Task: estimate the DFT-PBEsol result for the (110) monoclinic Ca2 Hf3 O8 surface in C2/m (10.9 Å thick film).
Answer: surface energy 1.18 J/m²

Task: estimate the BEEF-vdW result for a P dopant on a Se site in orthorhombic Fe2 O1 Se2 Sr1 in Pmmn (1 out of 8) (remark: not the ground state; doubtful: the moment doesn't fit the electron count, so bands are partly filled on this k-mesh).
Answer: net spin moment of the cell 28.67 μB and largest spin moment on one atom 3.355 μB

Task: estimate the DFT (LDA) result for the (11-20) surface of InAl2BAs4 in R3m (3.9 Å film).
Answer: ionization potential 5.37 eV

Q: What does HSEsol give for the (10-10) hexagonal Ag3 Pt2 Sc3 surface in P-62m (6.3 Å thick film)?
A: The work function is 3.68 eV.

Q: What does DFT (LDA) give for a Ca dopant on a Rb site in orthorhombic Br5 Cs1 Mg1 Rb2 in Immm (1 out of 8)?
A: The calculated widest gap near the Fermi level is 3.203 eV and the calculated gap between filled and empty levels is 0.000 eV.

Q: What does DFT-PBEsol give for the (100) surface of Hf2PtSi2 in P4/mbm (9.5 Å film)?
A: The work function is 3.71 eV.

Task: estimate the r2SCAN+SOC result for the (11-20) hexagonal N1 Sc2 Sn1 surface in P6_3/mmc (6.5 Å thick film).
Answer: work function 3.22 eV

Q: What does DFT-HSE06 give for the (101) surface of LaRhAsF in P4/nmm (10.9 Å film)?
A: The work function is 2.67 eV.

Task: estimate the r2SCAN+SOC result for a Sn dopant on a Si site in orthorhombic Ge3 Si1 Ti2 in C222 (1 out of 6).
Answer: density of states within about 0.4 eV of the Fermi level 0.370 states/eV per atom

Task: estimate the r2SCAN+D3(BJ) result for monoclinic C4 N1 Zr5 in C2/m.
Answer: density of states within about 0.4 eV of the Fermi level 0.160 states/eV per atom

Task: estimate the DFT-HSE06 result for tetragonal Ag1 Cu4 in P4/mmm (remark: doubtful: it includes the strain energy of another functional's geometry).
Answer: formation energy 0.06 eV per atom

Q: What does DFT-HSE06 give for the (110) orthorhombic Sr2 Zn3 surface in Cmce (9.9 Å thick film)?
A: The work function is 2.66 eV.